low-density amorphous InGaZnO₄ (5.24 g/cm³), Ga atom (bonded to 4 O; 3.63 Å from the defect) at interstitial H (charge -1; as a hydroxyl; nearest metals In at 2.5 Å, In at 2.7 Å, Zn at 2.8 Å, In at 2.8 Å and In at 3.1 Å) by LAK on r2SCAN geometries (remark: such values missed their lab check; a learned potential made the glass; metals trap two of the electrons, and in HSE06 such forms are almost never as stable as charge +1; includes a lasting rearrangement of the glass) → ⁷¹Ga quadrupolar coupling constant C_Q 17.5 MHz